Formula & Space group & Case & Theory & Remark & Surface energy σ [J m⁻²] \\
\hline
beta-Y2Si2O7 & C2/m & (110) surface, 5.4 Å film & SevenNet-0 (machine-learned potential) & - & 1.07 \\
lead cadmium selenide PbCd4Se5 & #44 & (100)-oriented surface, 6.6-Å-thick slab & PET-MAD-S 1.6 (machine-learned potential) & - & 0.32 \\
MgZnO2 & P3m1 & (11-20) surface, 4.9 Å film & PET-MAD-S 1.6 (machine-learned potential) & - & 1.39 \\
chalcopyrite silver gallium sulfide(110) surface & #122 & 6.0-Å-thick slab & DFT (LDA) & doubtful: it includes the strain energy of another functional's geometry & 0.56 \\
ordered CdSe0.5Te0.5(11-20) surface & #160 & 8.9-Å-thick slab & DFT-PBEsol & - & 0.27 \\
MnP-type platinum silicide(001) surface & - & 15.0-Å-thick slab & DFT (r2SCAN) & - & 1.62 \\
wurtzite cadmium telluride(11-20) surface & - & 9.2-Å-thick slab & DFT (r2SCAN) & - & 0.23 \\
ordered W0.5Mo0.5(010) surface & #65 & 9.0-Å-thick slab & PET-MAD-S 1.6 (machine-learned potential) & - & 3.25 \\
alpha-LiGaO2 & R-3m & (11-20) surface, 5.8 Å film & WC & doubtful: it includes the strain energy of another functional's geometry & 1.78 \\
tantalum niobium carbide Ta2NbC3 & #71 & (001)-oriented surface, 14.3-Å-thick slab & DFT (LDA) & doubtful: it includes the strain energy of another functional's geometry & 3.84 \\
B33 HfNi & Cmcm & (010) surface, 4.9 Å film & PET-OMAD-S (machine-learned potential) & - & 1.56 \\
Al2NP & P3m1 & (11-20) surface, 8.7 Å film & DFT-PBE & - & 0.28 \\
barium cadmium arsenide Ba3Cd2As4 & #12 & (010)-oriented surface, 4.7-Å-thick slab & MACE-MPA-0 (machine-learned potential) & - & 0.56 \\
TaW2 intermetallic & #69 & (001)-oriented surface, 13.6-Å-thick slab & EAM (force field) & - & 2.52 \\
Ge2 Hf1 Si4 Ta2(001) surface & #21 & 13.4-Å-thick slab & PET-OMat-S (machine-learned potential) & - & 2.05 \\
GaAlSb2 & R3m & (11-20) surface, 10.9 Å film & PET-OMAD-S+D3(BJ) (machine-learned potential) & - & 0.82 \\
Cu3Au-type ScPt3(111) surface & - & 9.2-Å-thick slab & AM05 & doubtful: it includes the strain energy of another functional's geometry & 2.24 \\
Au2CuSn3 intermetallic & #167 & (11-20)-oriented surface, 7.4-Å-thick slab & DFT-PBE & doubtful: it includes the strain energy of another functional's geometry & 0.81 \\
lanthanum yttrium oxide(010) surface & #11 & 5.6-Å-thick slab & SevenNet-0 (machine-learned potential) & - & 1.09 \\
ordered Sn0.5Ge0.5O2(100) surface & #119 & 5.9-Å-thick slab & DFT (r2SCAN) & - & 0.99 \\
C3 N1 Ti4(11-20) surface & #166 & 4.5-Å-thick slab & DFT-PBE & doubtful: it includes the strain energy of another functional's geometry & 3.61 \\
ordered Sc0.5In0.5N(100) surface & #12 & 14.5-Å-thick slab & DFT-PBEsol & - & 2.17 \\
ordered In0.5Ga0.5N(100) surface & #31 & 10.0-Å-thick slab & RPBE & doubtful: it includes the strain energy of another functional's geometry & 1.14 \\
Cl4 H2 Mg3(100) surface & #139 & 3.6-Å-thick slab & revPBE+D3(BJ) & doubtful: it includes the strain energy of another functional's geometry & 0.40 \\
hafnium tungsten nitride HfWN2 & #187 & (11-20)-oriented surface, 7.4-Å-thick slab & DFT-PBE & - & 2.34 \\
cerium cobalt silicide CeCo2Si2 & #139 & (100)-oriented surface, 5.8-Å-thick slab & r²SCAN+rVV10 & - & 2.36 \\
zinc-blende aluminum arsenide(110) surface & - & 4.1-Å-thick slab & LAK & doubtful: it includes the strain energy of another functional's geometry & 0.70 \\
TiV4Si3 & I4/mcm & (101) surface, 6.3 Å film & PET-OMAD-S (machine-learned potential) & - & 2.31 \\
Pt2Mo-type VNi2 & Immm & (001) surface, 3.8 Å film & DFT (r2SCAN) & doubtful: it includes the strain energy of another functional's geometry & 3.00 \\
scandium platinum silicide Sc2Pt3Si2 & #55 & (010)-oriented surface, 13.0-Å-thick slab & DFT-PBE & doubtful: it includes the strain energy of another functional's geometry & 1.90 \\
In5AlN6 & P31m & (10-10) surface, 10.4 Å film & MACE-MPA-0+D3(BJ) (machine-learned potential) & - & 1.67 \\
niobium titanium carbide Nb2TiC3 & #71 & (010)-oriented surface, 6.7-Å-thick slab & PET-OMat-S (machine-learned potential) & - & 1.34 \\